DFT results

Within rMS-RPBEl, AuPd2Y2 (space group P4/mbm) (remark: doubtful) is found to have an electronic DOS in a window of about ±0.2 eV centered on the Fermi energy of 0.527 states/eV per atom. A neutral missing F atom (site 1 of 2) in BaF6InV (space group P3m1) (27 atoms/cell) was studied in PBEsol+U, where its total magnetization of the cell equals 7 Bohr magnetons and its highest spin magnetic moment among all atomic sites equals 2.671 Bohr magnetons. Within DFT (PBEsol), a neutral Pd vacancy in Rh2PdSi2 (space group P4/mbm) (30-atom cell) is found to have an average nearest-neighbor outward relaxation at the defect site of -0.017 angstrom and a maximum host-atom displacement Δr_max of 0.054 angstrom. A neutral missing S atom (site 3 of 5) in Hf2NbS10Zr2 (space group P-3m1) (45 atoms/cell) was studied in DFT-LDA, where its electronic DOS in a window of about ±0.4 eV centered on the Fermi energy equals 0.355 states/eV per atom. A Ga-on-Si substitution (5-fold site) in Ca2Pd4Si3Sn (space group P-4m2) (1 out of 12) was studied in HISS, where its electronic DOS in a window of about ±0.4 eV centered on the Fermi energy equals 0.359 states/eV per atom. A Cl-on-O substitution (site 3 of 4) in Cu3Nb2O8 (space group P-1) (dopant: Cl, 6.25%) was studied in HISS (remark: not the ground state), where its computed energy separation between the highest filled and lowest empty states equals 0.801 eV, its total magnetization of the cell equals 5 Bohr magnetons and its highest spin magnetic moment among all atomic sites equals 0.796 Bohr magnetons. Within r2SCAN+D3(BJ)+SOC, a neutral missing Ir atom in Ga4InIrY (space group P4/mmm) (28 atoms/cell) is found to have an electronic DOS in a window of about ±0.4 eV centered on the Fermi energy of 0.314 states/eV per atom. A neutral Pt vacancy (site 3 of 4) in Hf2Pt9Pd (space group P4/mmm) (24-atom cell) was studied in r2SCAN-L (remark: doubtful), where its electronic DOS in a window of about ±0.4 eV centered on the Fermi energy equals 0.784 states/eV per atom. BaN6 (barium azide) (space group P21/m) was studied in hybrid DFT (HSE06), where its computed min. direct gap equals 5.122 eV. AlGaO6Y2 (space group P21/c) was studied in hybrid DFT (HSE06), where its ΔHf equals -3.21 eV atom⁻¹. The (100) surface of YbNi2P2 (space group I4/mmm) (5.8 Å film) was studied in DFT (r2SCAN), where its work function Φ equals 4.00 eV. Within hybrid DFT (HSE06), a CuFrO2(100) slab (space group Cmcm) (8.2 Å slab) is found to have an average nearest-neighbor distance ⟨dNN⟩ of 2.084 angstrom, a film thickness (nucleus to nucleus) of 5.498 angstrom and a minimum interatomic distance of 1.812 angstrom.